β-Si3N4, Tc replacing Si, charge +1, spin 1, about Cs symmetry, nucleus: Si with 4 N at 1.71 to 1.75 Å, 3.13 Å from the atom with the most spin; DD-PBE0 on HSE06 geometries (remark: the isotropic part lacks core polarization); isotropic hyperfine constant a(²⁹Si): -6.71 MHz; axial component b of the ²⁹Si hyperfine tensor (A∥ = a + 2b): -1.11 MHz